With r²SCAN, we obtain for NaLuS₂ (R3̄m) (+3% axial strain in the [11̄00] direction) an avg. transverse strain ε_T of -0.630 %.

Calculations on ordered Na₀.₅Li₀.₅NbO₃ (R3) (+1.5% axial strain in the [0001] direction) with PBE yield an avg. transverse strain ε_T of -0.329 %.

With PBE, we obtain for Na₂AgSn (P6₃/mmc) (+2.25% axial strain in the [0001] direction) an avg. transverse strain ε_T of -0.254 %.

Calculations on Hf4TiC2N3 (R3m) (-1.5% uniaxial strain along [0001]) with r²SCAN yield an avg. transverse strain ε_T of 0.325 %.

With PBE, we obtain for Cs2AgGaCl6 (P-3m1) (+1.6% uniaxial strain along [0001]) an avg. transverse strain ε_T of -0.047 %.

With r²SCAN, we obtain for Li₁₃Sn₅ (P3̄m1) (-1.6% axial strain in the [11̄00] direction) an avg. transverse strain ε_T of 0.228 %.

With PBE, we obtain for Ta₃Mo₃N₄ (P4mm) (+0.5% axial strain in the [110] direction) an avg. transverse strain ε_T of -0.111 %.

With PBEsol, we obtain for NZP-type CaTi₄P₆O₂₄ (+2.25% axial strain in the [0001] direction) an avg. transverse strain ε_T of -1.091 %.

With PBE, we obtain for ordered Hf₀.₅Zr₀.₅N (P6̄m2) (+2.4% axial strain in the [0001] direction) an avg. transverse strain ε_T of -0.417 %.

Calculations on ordered Rb₁.₅K₁.₅AuO (P4̄m2) (+1.2% axial strain in the [110] direction) with PBE yield an avg. transverse strain ε_T of -0.316 %.

With PBEsol, we obtain for CuIn₃As₂Se₂ (P4̄m2) (-1.5% axial strain in the [110] direction) (remark: doubtful) an avg. transverse strain ε_T of 0.610 %.

Calculations on SrPbTiSnO₆ (R3m) (+1.5% axial strain in the [0001] direction) with PBE yield an avg. transverse strain ε_T of -0.347 %.

Calculations on delta2-MoN (+1.2% axial strain in the [0001] direction) with PBE yield an avg. transverse strain ε_T of -0.342 %.

Calculations on ordered W₀.₅Mo₀.₅S₂ (R3m) (-1.5% axial strain in the [11̄00] direction) with PBE+D3(BJ) yield an avg. transverse strain ε_T of 0.324 %.

Calculations on CuGe₂SnO₅ (P3m1) (-0.75% axial strain in the [11̄00] direction) with rev-vdW-DF2 yield an avg. transverse strain ε_T of 0.300 %.

With PBEsol, we obtain for ZrSiO4 (I41/amd) (+0.75% uniaxial strain along [001]) an avg. transverse strain ε_T of -0.236 %.

Calculations on Si₅CGe₄ (R3m) (+3% axial strain in the [11̄00] direction) with r²SCAN yield an avg. transverse strain ε_T of -0.671 %.

Calculations on HfZnO₃ (R32) (+2.25% axial strain in the [0001] direction) with PBEsol yield an avg. transverse strain ε_T of -0.584 %.

Calculations on In₃Ga₄As₃Sb₄ (R3m) (+1.5% axial strain in the [0001] direction) with PBE yield an avg. transverse strain ε_T of -0.292 %.

With PBEsol, we obtain for Hf₃P₂S₃ (P6̄2m) (+3.6% axial strain in the [112̄0] direction) an avg. transverse strain ε_T of -0.971 %.

Calculations on Cd₂PI (R3m) (+2% axial strain in the [11̄00] direction) with PBEsol yield an avg. transverse strain ε_T of -0.656 %.

Calculations on W₆AlSiC₄ (P6̄m2) (-2% axial strain in the [11̄00] direction) with PBEsol yield an avg. transverse strain ε_T of 0.658 %.

Calculations on Sr2Y2CP2 (P-6m2) (+1.5% uniaxial strain along [1-100]) with PBEsol yield an avg. transverse strain ε_T of -0.543 %.

With PBE, we obtain for MnFeNi₆ (P4/mmm) (+1.6% axial strain in the [001] direction) an avg. transverse strain ε_T of -0.548 %.

Calculations on trigonal Te (P3₂21) (-0.8% axial strain in the [11̄00] direction) with PBEsol yield an avg. transverse strain ε_T of 0.219 %.

With PBE, we obtain for WPt (P4/mmm) (-4.5% uniaxial strain along [110]) an avg. transverse strain ε_T of 1.933 %.

Calculations on WMoS2Se2 (P-6m2) (-0.75% uniaxial strain along [1-100]) with PBE+D3(BJ) yield an avg. transverse strain ε_T of 0.132 %.

Calculations on ScGe2NbO8 (I-4) (-1% uniaxial strain along [001]) with PBEsol yield an avg. transverse strain ε_T of 0.217 %.

With PBE, we obtain for In2PSb (R3m) (-2.4% uniaxial strain along [1-100]) an avg. transverse strain ε_T of 0.674 %.

Calculations on Ni₄Bi₃Sb (P6̄m2) (-1.5% axial strain in the [11̄00] direction) with PBEsol yield an avg. transverse strain ε_T of 0.535 %.

Calculations on NbW₃SSe₇ (P3m1) (+2% axial strain in the [11̄00] direction) with PBE+D3(BJ) yield an avg. transverse strain ε_T of -0.361 %.

Calculations on Zn6SeTe5 (P3m1) (-2% uniaxial strain along [1-100]) with PBEsol yield an avg. transverse strain ε_T of 0.574 %.